Simulation summary

With transition-state theory on PBEsol with r2SCAN+rVV10's prefactor, we obtain for a single Zn adatom on Al(110) (remark: the same calculation in r2SCAN+rVV10 missed its lab check on barriers) a per-path rate constant for hopping in the direction with the second-lowest barrier at 25 °C of 1.5 s⁻¹, a per-path rate constant for hopping in the direction with the second-lowest barrier at 100 °C of 460 s⁻¹, a per-path rate constant for hopping in the direction with the second-lowest barrier at 250 °C of 310000 s⁻¹ and a per-path rate constant for hopping in the direction with the second-lowest barrier at 400 °C of 1.2e+07 s⁻¹. With transition-state theory on r2SCAN+rVV10, we obtain for a Ge adatom on bare InAs(110) (remark: this method missed its lab check on barriers) a per-path rate constant for hopping in the direction with the second-lowest barrier at 25 °C of 0.018 s⁻¹, a per-path rate constant for hopping in the direction with the second-lowest barrier at 100 °C of 15 s⁻¹, a per-path rate constant for hopping in the direction with the second-lowest barrier at 250 °C of 34000 s⁻¹ and a per-path rate constant for hopping in the direction with the second-lowest barrier at 400 °C of 2.4e+06 s⁻¹. With transition-state theory on RPBE, we obtain for a single W adatom on two layers of pseudomorphic Mo on Ru(0001) (remark: not checked against measurements; the adatom is partly embedded, or the surface buckles under it; the added element's arrangement is assumed; the prefactor is assumed, and may be tenfold off) a per-path rate constant for hopping in the direction with the second-lowest barrier at 25 °C of 1.2e+06 s⁻¹, a per-path rate constant for hopping in the direction with the second-lowest barrier at 100 °C of 3.4e+07 s⁻¹, a per-path rate constant for hopping in the direction with the second-lowest barrier at 250 °C of 1.6e+09 s⁻¹ and a per-path rate constant for hopping in the direction with the second-lowest barrier at 400 °C of 1.5e+10 s⁻¹. With transition-state theory on r2SCAN+rVV10, we obtain for an isolated Al adatom on Cu(110) under 3% biaxial tensile strain (remark: not checked against measurements; the adatom is metastable, as it's lower once it enters or rearranges the surface) a per-path rate constant for hopping in the direction with the second-lowest barrier at 25 °C of 4.9e-07 s⁻¹, a per-path rate constant for hopping in the direction with the second-lowest barrier at 100 °C of 0.0033 s⁻¹, a per-path rate constant for hopping in the direction with the second-lowest barrier at 250 °C of 75 s⁻¹ and a per-path rate constant for hopping in the direction with the second-lowest barrier at 400 °C of 20000 s⁻¹.